* Ca3Bi2Sb (calcium bismuth antimonide) (P-31m, #162), Ca_Sb^{×}, 36 atoms per supercell, pure elements as reference: PET-OMAD-S+D3(BJ) (machine-learned potential) formation energy 1.4 eV
* AlB2-type ytterbium diboride, He_i^{×}, in the boron-rich limit, using a cell of 54 atoms: PET-OMat-S (machine-learned potential) formation energy 2.9 eV